Computed values

We ran MACE-MPA-0 (machine-learned potential) on C substituting for N in Al3NP2 (space group Imm2) (1 in 9) and found that its substitution energy is 2.6 eV.
When a Sc dopant on a Zr site (ScZr) (next to 2 Nb and 6 Rh) in Rh5NbZr6 (space group C2/m, monoclinic) (1/12 substitution) is calculated with optB88-vdW (remark: doubtful: it includes the strain energy of another functional's geometry), the substitution energy is -0.2 eV.
When a S dopant on a C site (SC) (site 4 of 4) in ordered TiTa0.75Nb0.25C2 (space group P-1, triclinic) (1/16 substitution) is calculated with PET-MAD-S 1.6 (machine-learned potential), the substitution energy is 0.4 eV.
We ran BEEF-vdW on Al substituting for Ge in Mn2CoGe (space group F-43m) (1 in 8) (remark: doubtful: it includes the strain energy of another functional's geometry) and found that its substitution energy is -0.5 eV.
We ran DFT-PBEsol on an As dopant on a Ge site (AsGe) (site 1 of 3) in ordered Sn0.125Ge0.875 (space group R3, rhombohedral) (1/28 substitution) and found that its substitution energy is 0.0 eV.
We ran r²SCAN+SOC on a Bi dopant on a Se site (BiSe) in Pt3Nb2S8Se2 (space group P-3m1, trigonal) (1/6 substitution) (remark: doubtful: it includes the strain energy of another functional's geometry) and found that its substitution energy is 0.9 eV.
When Al substituting for Mg (next to 4 Ir and 10 Mg) in Mg6Ir2Ag (space group P-3m1) (1 in 24) is calculated with PET-OMAD-S (machine-learned potential), the substitution energy is -0.3 eV.
We ran DFT-HSE06 on a Sn dopant on a Si site (SnSi) in Ge5Si (space group R32, rhombohedral) (1/8 substitution) (remark: doubtful: it includes the strain energy of another functional's geometry) and found that its substitution energy is 0.3 eV.
When a Mg dopant on a Ti site (MgTi) (site 1 of 3) in Ti5NbC6 (space group P-3m1, trigonal) (1/20 substitution) is calculated with DFT-r2SCAN, the substitution energy is 4.4 eV.
We ran DFT-r2SCAN on a Te dopant on a Sb site (TeSb) (site 3 of 7) in Al3Ga2In2Sb7 (space group P1, triclinic) (1/14 substitution) (remark: doubtful) and found that its substitution energy is 0.4 eV.
We ran optB88-vdW on a Mg dopant on a Cu site (MgCu) in TaCuSrS4 (space group P21/m, monoclinic) (1/4 substitution) (remark: doubtful: it includes the strain energy of another functional's geometry) and found that its substitution energy is -0.5 eV.
We ran r²SCAN+SOC on a Li dopant on a Ga site (LiGa) in GaCo2Zr5 (space group I4/mcm, tetragonal) (1/4 substitution) and found that its substitution energy is 2.3 eV.